Computed values

compound  case  functional  remark  isotropic ⁴⁵Sc hyperfine coupling constant A_iso [MHz]  axial anisotropic part b of the scandium-45 hyperfine tensor (A∥ = a + 2b) [MHz]
2H-aluminum nitride  complex formed by boron incorporated on the aluminum sublattice and scandium incorporated on the aluminum sublattice, charge +1, spin 1/2, about Cs symmetry, nucleus: Sc with 4 N at 2.03 to 2.12 Å, part of the defect, 3.01 Å from the atom with the most spin  HSE06  transition-metal guests' couplings missed their lab check  -0.70  0.68
alpha-gallium nitride  complex formed by lithium incorporated on the gallium sublattice and scandium incorporated on the gallium sublattice, charge 0, spin 1, about Cs symmetry, nucleus: Sc with 4 N at 2.02 to 2.11 Å, part of the defect, 4.61 Å from the atom with the most spin  r²SCAN on HSE06 geometries  transition-metal guests' couplings missed their lab check  2.60  1.99